DFT results

rev-vdW-DF2 run on bare Ir(111), ordered monolayer of the carboxylic acid C13H23F3O2 (R-COOH → RCOO* + ½ H2, R = 12,12,12-trifluorododecyl), 3.93 molecules per nm², 1 per cell (remark: this kind of calculation missed its lab check; such changes were mostly too negative) finished: change in work function after coating (Δφ) = -0.81 eV
GGA-PBEsol run on orthorhombic Al₃Ni (Pnma), Nᵢ–V_{Al} pair, vacancy at the Al 8d Wyckoff position (remark: not checked against measurements; a lower pair with a displaced host atom isn't counted; only metastable, as the same atoms are lower as a pair) finished: defect formation energy relative to the lowest-energy N site at the Al-rich limit where a native defect becomes spontaneous = 2.66 eV, defect formation energy relative to the lowest-energy N site at the Ni-rich limit where a native defect becomes spontaneous = 1.31 eV, defect formation energy relative to the lowest-energy N site, with chemical potentials halfway between their extremes = 1.62 eV
r²SCAN run on zircon-type ZrSiO₄, Na_{Si} (remark: this charge state isn't settled) finished: local magnetic moment on the Na atom in charge state +2, within its PAW sphere = 0.00 μB, local magnetic moment on the Na atom in charge state 0, within its PAW sphere = 0.00 μB
HSE run on m-zirconium oxide, La_{Zr}–V_{O} pair, charge 0, spin 1/2, on the O site with 3 Zr at a mean 2.09 Å, about C1 symmetry, nucleus: O with 4 Zr at 2.16 to 2.31 Å, 5.65 Å from the atom with the most spin finished: oxygen-17 hyperfine interaction tensor eigenvalue closest to zero = -16.2 MHz, intermediate-magnitude principal value of the ¹⁷O hyperfine tensor = -16.3 MHz, oxygen-17 hyperfine interaction tensor eigenvalue farthest from zero = -21.8 MHz, core spin-polarisation contribution to A_iso(¹⁷O) = 1.15 MHz